crystal; system; method; remark; initial-state part of BE(Ti 2p3/2) − BE(2p3/2 of Ti bonded to 4 F in TiF4 gas) [eV]
amorphous Al2O3 with 7.2 OH per nm²; Ti atom (bonded to 4 F, and to 3 O of the surface) of intact adsorbed TiF4, coverage 0.90 per nm²; r2SCAN ΔSCF on r2SCAN+rVV10 geometries; "not checked against measurements; one small patch, and a learned potential made the glass; the surface is metastable, as it has a lower form; partly dissociated, with a bond stretched by over 18%; a bond of the surface opens; less sure for a transition metal in a compound"; -1.10